Calculated properties

Crystal, Space group, Case, Theory, Remark, Weakest principal silicon-29 hyperfine coupling [MHz], ²⁹Si A-tensor principal component of second-largest magnitude [MHz], Largest-magnitude principal value of the ²⁹Si hyperfine tensor [MHz]
diamond cubic Si, Fd3̄m, "selenium–vacancy pair, charge -1, spin 1/2, about Cs symmetry, nucleus: Si with 4 Si at 2.36 to 2.40 Å, 4.12 Å from the atom with the most spin, mean of 2 alike", HSE06, "sensitive to the k-mesh; rough, as it's sensitive to the k-mesh; the isotropic part lacks core polarization", -27.0, -28.0, -39.4